First-principles data

RPBE on r²SCAN geometries gives Be on W's site in amorphous W36Si14N50 (mean over sites) (remark: not checked against measurements; a learned potential made the glass; other atoms move most in some hops; sites were chosen for an easy hop of the host's atom) a barrier to hop into a neighbouring W vacancy of 0.75 eV.
RPBE on r²SCAN geometries gives amorphous W4N with one W atom replaced by Hf (site-averaged) (remark: not checked against measurements; a learned potential made the glass; some hops don't start from their lowest state; sites were chosen for an easy hop of the host's atom) a barrier to hop into a neighbouring W vacancy of 0.17 eV.